Task: estimate the BEEF-vdW result for a neutral Be vacancy (10-fold site) in Be17Ta2 (space group R-3m) (38-atom cell, Ta-rich) (remark: doubtful: it includes the strain energy of another functional's geometry).
Answer: formation energy 1.30 eV

Q: What does HISS give for the CaPdSeO6(11-20) surface (space group No. 149) (slab thickness = 5.0 Å)?
A: The theoretical band-gap energy is 3.19 eV.

Q: What does HSE06 hybrid DFT give for the neutral Vac_Sc defect (site 3 of 3) in Sc5Rh6Ga (space group No. 71) (24-atom simulation cell)?
A: The electronic density of states near the Fermi level (within about 0.4 eV) is 0.261 states/eV per atom.

Task: estimate the SevenNet-0 (machine-learned potential) result for Li2TaO3 (space group No. 12).
Answer: lowest optical-branch frequency at the BZ center (negative for an imaginary mode) 81.48 cm⁻¹

Q: What does DFT (PBEsol) give for the NbMo2(10-10) surface (space group No. 164) (slab thickness = 7.8 Å)?
A: The theoretical band-gap energy is 0.00 eV.

Task: estimate the r2SCAN meta-GGA result for the (11-20) surface of Mg2B (space group P-3m1) (6.3 Å film).
Answer: theoretical band-gap energy 0.00 eV

Q: What does DFT (PBEsol) give for the (110) surface of ZrPd4Zn5 (space group P4/mmm) (8.7 Å film)?
A: The work function is 4.57 eV.

Task: estimate the r2SCAN+D3(BJ) result for an atomically thin sheet of CaOCl (space group No. 12) (layer count 2).
Answer: cleaving energy 0.23 J/m²